initially clean wurtzite ZnO(10-10) surface after adsorption of 17.9 H atoms per nm², simulation cell with a 1.34 nm² cross-section parallel to the surface | r2SCAN+rVV10 (remark: a rebuilt layer, which a real surface needn't reach; from a provisional projection) | average ICOHP of the intact O–Zn back bonds before surface modification (lifted surface O bonded to 1 added H) -2.20 eV | post-modification average ICOHP of the intact back-bonds to Zn from a raised surface O coordinated to 1 added H -2.12 eV